According to TASK, a substitutional nitrogen defect (N_O) near the interface of bixbyite In₂O₃(001) capped with amorphous Al₂O₃ (site in bixbyite In₂O₃, depth 2.5 Å, origin at interface 1) (remark: one site in one model; a metastable level in HSE06; the same calculation in HSE06 missed its lab check) has a +3/+2 transition level above the VBM of bixbyite In₂O₃ of 1.09 eV, a +2/+1 transition level above the VBM of bixbyite In₂O₃ of 0.92 eV and a +1/0 transition level above the VBM of bixbyite In₂O₃ of 0.25 eV.